{"compound": "gas-phase reaction CH3F → CHF + H2", "method": "r²SCAN+rVV10//PBE0-D3(BJ)", "remark": "not checked against measurements", "ΔH_298K of reaction [kJ mol⁻¹]": 387.6}
{"compound": "HfO₂ in the tetragonal P42/nmc structure with Y replacing 6.25% of the cations, charge-balanced by vacancies on 1.56% of the O sites", "system": "film constrained in plane to the (111) net of the polar phase, biaxially strained by -2%, own lowest-energy orientation, alloy modeled by one Hf₃₀Y₂O₆₃ SQS", "method": "r2SCAN", "remark": "the same calculation in r2SCAN+rVV10 missed its lab check; the tetragonal cell is distorted, and is tetragonal only on average", "mean strain-clamped static permittivity, electronic plus ionic": 30.9, "static ε^S_33 in the film frame, fourfold axis at ~55° to the film normal": 26.2, "lowest principal low-frequency permittivity at constant strain, electronic plus ionic": 18.2, "intermediate principal clamped static permittivity ε^S": 30.3, "largest principal low-frequency dielectric constant, clamped (fixed strain)": 44.2}
{"compound": "pristine (101̄0) face of GaN", "system": "ordered monolayer of the thiol C8H18S (R-SH → RS* + H*, R = octyl, H* on a surface anion), coverage 4.06 molecules nm⁻², 2 per surface cell", "method": "rev-vdW-DF2", "remark": "this kind of calculation missed its lab check; such tilts were far too large", "mean θ_tilt (tail axis to surface normal) [deg]": 45.5}
{"compound": "a 4-layer stack of WS2 in AbA CaC AcA CaC stacking", "system": "sites lettered from the bottom, anions in capitals", "method": "optB86b-vdW", "remark": "not checked against measurements", "electrostatic potential offset of layer 2 relative to layer 1 (averaged over each layer's atoms, layers labelled from the bottom) [mV]": 63.9, "electrostatic potential offset of layer 3 relative to layer 2 (averaged over each layer's atoms, layers labelled from the bottom) [mV]": -0.2, "electrostatic potential offset of layer 4 relative to layer 3 (averaged over each layer's atoms, layers labelled from the bottom) [mV]": -7.2}
{"compound": "zinc-blende gallium(III) phosphide", "space_group": "F4̄3m", "system": "V_{Ga} center, charge -2, spin 1/2, about C3v symmetry, nucleus: Ga with 4 P at 2.36 to 2.37 Å, 5.93 Å from the atom with the most spin, mean of 3 alike", "method": "PBEsol on HSE06 geometries", "remark": "the isotropic part lacks core polarization", "A_iso(⁶⁹Ga) [MHz]": 7.90, "Ga-69 dipolar hyperfine constant A_dip (A∥ = A_iso + 2A_dip) [MHz]": 2.18}
{"compound": "an isolated pair of neutral Si and Cd atoms", "system": "lowest electronic state found, the interaction energy over the bare nuclei's repulsion", "method": "scalar-relativistic r²SCAN", "remark": "not checked against measurements", "screening function at an interatomic distance of 0.5 Å": 0.0648, "screening function at an interatomic distance of 0.6 Å": 0.0448, "screening function at an interatomic distance of 0.7 Å": 0.0323, "screening function at an interatomic distance of 0.8 Å": 0.0232, "screening function at an interatomic distance of 0.9 Å": 0.0160, "screening function at an interatomic distance of 1 Å": 0.0111}
{"compound": "2H-MoSe₂:As (P63/mmc, [As] = 5.0×10²⁰ cm⁻³, 1.56% of Se sites)", "system": "bulk layered structure, periodically repeated neutral impurities, r2SCAN+rVV10 lattice of the pure host, spin-orbit coupling not included", "method": "TASK on r²SCAN+rVV10 geometries", "remark": "the same calculation in HSE06 missed its lab check", "computed bandgap shift upon doping, measured between the host-like band edges [eV]": -0.046}
{"compound": "single gas-phase pair of neutral Zn and Sr atoms", "system": "lowest potential curve found, separated-atom asymptote set to zero", "method": "scalar-relativistic ωB97M-V", "remark": "not checked against measurements", "energy relative to the separated atoms at R = 0.25 Å [eV]": 11531.2, "energy relative to the separated atoms at R = 0.3 Å [eV]": 7445.2, "energy relative to the separated atoms at R = 0.35 Å [eV]": 4973.4, "energy relative to the separated atoms at R = 0.4 Å [eV]": 3476.5, "energy relative to the separated atoms at R = 0.45 Å [eV]": 2482.5, "energy relative to the separated atoms at R = 0.5 Å [eV]": 1813.4}
{"compound": "HF attack on a Hf(OH)₃-OHf(OH)₃ cluster representing HfO₂ with Hf–O bond rupture in aqueous medium", "system": "3 extra explicit H2O, [etchant] = 1 M, incoming ligand coordinates to the metal first", "method": "ωB97M-V/C-PCM//B3LYP-D4", "remark": "this method missed its lab check; the metal has fewer neighbors than in many solids, so may react far more easily than its film; the metal may hold too few waters; ωB97M-V's barriers on metals are below measured ones; forms with a further bridge, which can be much lower, were left out", "activation free energy at 25 °C (largest rise from the reactants or any earlier minimum) [kJ mol⁻¹]": 69.4, "log10 of the Eyring rate constant per bond (s⁻¹) at 25 °C and 1 M etchant": 0.6}
{"compound": "rock-salt magnesia", "system": "Co_{Mg} center, charge state +1, free-carrier scattering neglected, defect concentration 1 × 10²⁰ cm⁻³", "method": "PBEsol (partly with r²SCAN force constants) + T-matrix and Boltzmann transport", "remark": "the same calculation in r2SCAN missed its lab check on dopants that give free carriers; the defect's scattering is probably a little low", "200 K lattice thermal conductivity [W/m-K]": 70.6, "400 K lattice thermal conductivity [W/m-K]": 34.6, "600 K lattice thermal conductivity [W/m-K]": 22.3}
{"compound": "H-Si(110) surface with each top Si atom singly terminated", "system": "etch step (*Si)(*SiH)SiF2 + HF(g) + H2O(g) → (*Si)SiF3 + *SiH2 + H2O(g) (HF breaking the Si-Si chain bond, with H2O as the proton's relay; once the site has reacted with 1 HF), 1.25 nm² supercell", "method": "r²SCAN+rVV10", "d(Si–F) of the new bond in the product [angstrom]": 1.62, "d(Si–H) of the new bond in the product [angstrom]": 1.50}
{"compound": "one Al atom on freestanding single-layer h-BN with an isolated B monovacancy", "method": "RPBE on r²SCAN+rVV10 geometries", "remark": "the same calculation in r2SCAN+rVV10 missed its lab check", "binding strength at the deepest site, measured from the isolated atom (positive if bound) [eV]": 10.17, "relative energy of the permeation transition state (reference: isolated atom) [eV]": -9.62, "energy of the lowest-energy site referenced to the adatom on the pristine sheet [eV]": -10.21, "relative energy of the pass-through transition state (zero: adatom on pristine sheet) [eV]": -9.66}
{"compound": "Al2O3 on As-terminated GaAs(001)", "system": "O atom (bonded to 3 Al at 1.79 to 1.92 Å; 3.9 Å into the amorphous Al2O3 from the interface) in a stack", "method": "PBEsol ΔSCF on HSE06 geometries", "remark": "atoms' shifts narrowly missed their lab check; one small model of the interface", "O 1s chemical shift from the average binding energy in the bulk-like region of the amorphous Al₂O₃ [eV]": -0.54, "initial-state shift ΔE_B of the O 1s level relative to its mean in the interior of the amorphous Al₂O₃ [eV]": -0.40, "final-state screening component of the O 1s XPS shift from the mean line in the bulk-like region of the amorphous Al₂O₃ [eV]": -0.14}
{"compound": "SiCl₃CH₃ on Si-terminated CoSi₂(111)", "method": "r²SCAN+rVV10//rev-vdW-DF2", "remark": "the same calculation in rev-vdW-DF2 missed its lab check on binding energies", "harmonic-oscillator adsorption free energy at 10 Pa, 200 °C [eV]": 0.78, "harmonic-oscillator adsorption free energy at 10 Pa, 300 °C [eV]": 1.02, "harmonic-oscillator adsorption free energy at 10 Pa, 400 °C [eV]": 1.25}
{"compound": "single W atom adsorbed on unsupported monolayer h-BN with an O-substituted B vacancy (3 rim sites occupied by O)", "method": "HSE06+rVV10 on r²SCAN+rVV10 geometries", "remark": "the same calculation in r2SCAN+rVV10 missed its lab check; a lower state that displaces an atom of the sheet isn't counted", "binding strength at the deepest site, measured from the isolated atom (positive if bound) [eV]": 0.30, "energy of the lowest-energy site referenced to the adatom on the pristine sheet [eV]": 0.02}
{"compound": "amorphous phase of In-Ga-Zn-O with 2:2:1 cation stoichiometry", "system": "O atom (bonded to 1 In, 2 Ga and 1 Zn; 3.16 Å from the defect) at interstitial H (charge -1; as a hydroxyl; nearest metals Ga at 2.3 Å, In at 2.6 Å, In at 2.7 Å, Ga at 2.7 Å and In at 2.9 Å)", "method": "LAK on r²SCAN geometries", "remark": "such values missed their lab check; a learned potential made the glass; the structure isn't a minimum in HSE06; metals trap two of the electrons, and in HSE06 such forms are almost never as stable as charge +1", "oxygen-17 quadrupolar coupling C_Q [MHz]": 2.57}
{"compound": "cubic gallium(III) arsenide", "system": "Si_{Ga}–O_{As}, charge +2, atom: O with 1 Si at 1.63 Å and 1 Ga at 1.99 Å, part of the defect", "method": "r2SCAN", "net Bader charge on O in the ground state [e]": -1.47}
{"compound": "OH-terminated α-cristobalite SiO₂(101), 4.9 single SiOH/nm²", "system": "reaction O-SiH(NMe2)2* + H2O → O-SiH(NMe2)(OH)* + HNMe2 (co-reactant's ligand exchange; following O-H* + SiH(NMe2)3 → O-SiH(NMe2)2* + HNMe2; the grafted Si is bonded to one O of the surface), surface cell area 1.63 nm²", "method": "transition-state theory on r²SCAN+rVV10", "remark": "this method missed its lab check on barriers; a higher saddle may lie on the way", "log10(k/s⁻¹) from the adsorbed state at 300 °C": 5.0, "log10(k/s⁻¹) from the adsorbed state at 400 °C": 6.0}
{"compound": "m-hafnium dioxide", "system": "Cd_{Hf} center, charge -2, atom: Hf with 7 O at 1.95 to 2.30 Å, 3.9 Å from the defect", "method": "HSE06 ΔSCF on r²SCAN geometries", "remark": "such values missed their lab check, which had only other elements; the frozen core may make Hf's shifts 10 to 20% too large", "Hf 4f core-level shift relative to the perfect crystal [eV]": -0.60}
{"compound": "reaction Ir(EtCp)(chd)* → Ir(cyclo[C(CHCH3)CHCHCHCH])(chd)* + H* on Ir(111) precovered with 5.0 O per nm²", "system": "1.61 nm² cell, chd: 1,3-cyclohexadiene", "method": "r²SCAN+rVV10//rev-vdW-DF2", "remark": "the same calculation in rev-vdW-DF2 missed its lab check on clean surfaces' barriers; any barrier to entering the layer is left out", "saddle-point energy with respect to the gaseous reactant [eV]": -1.13}
{"compound": "a shorted capacitor of tetragonal (P4mm) BaTiO3 (001) between VN(001) electrodes", "system": "17 cation planes thick, ending in BaO, rock-salt VN strained to fit the film, abrupt single-domain model, at the interface that the polarization points toward", "method": "r²SCAN+rVV10", "remark": "not checked against measurements", "distance between the film's outermost cation plane and the first electrode plane [angstrom]": 2.98, "buckling Δz of the first electrode plane [angstrom]": 0.44, "areal charge density σ of the nearer electrode half from Bader analysis [e/nm²]": -1.13, "average atoms-in-molecules (AIM) charge q(O) of the film's outermost oxygen [e]": -1.24, "Δz_max of the film's O beyond its outermost cations [angstrom]": -0.14}
{"compound": "wurtzite Al₀.₇₅Sc₀.₂₅N with 2.08% Gd on the cation sublattice", "system": "stress-free, Al₃₅Sc₁₂GdN₄₈ SQS supercell, one configuration", "method": "LDA", "remark": "the same calculation in r2SCAN+rVV10 missed its lab check", "ε_∞,⊥": 5.25, "extraordinary component of the high-frequency dielectric tensor, E ∥ c": 5.48}
{"compound": "bond cleavage in Al(C₂H₅)₃* yielding Al(C₂H₅)₂* and C₂H₅* on the Al-terminated θ-CuAl₂(001) facet with a pre-existing Cl adlayer of 8.2 atoms per nm²", "system": "1.46 nm² surface supercell", "method": "rev-vdW-DF2", "remark": "this method missed its lab check on clean surfaces' barriers; the surface itself rearranges", "E_a from the adsorbed reactant [eV]": 0.47}
{"compound": "decomposition of adsorbed CH₃NH₂ to adsorbed CH₃NH and adsorbed H on silicon-terminated HfSi(210) (indexed with b < c < a)", "method": "rev-vdW-DF2", "transition-state N–H bond length for the bond being broken [angstrom]": 1.52, "magnitude of the imaginary vibrational wavenumber at the saddle point, slab kept rigid [cm^-1]": 1173, "net QTAIM charge on the adsorbate in the transition state [e]": -0.51, "ZPE correction to E_a,fwd [eV]": -0.22}